Calculated properties

Task: estimate the DFT-r2SCAN result for Ti5NbNi4 (P4/mmm).
Answer: bulk modulus 159 GPa

Task: estimate the r2SCAN + SOC result for K2LiNbO4 (P21/c).
Answer: valence spin splitting 0.00 meV, valence spin splitting coefficient α 0.00 eV Å, conduction spin splitting 0.00 meV and conduction spin splitting coefficient α 0.00 eV Å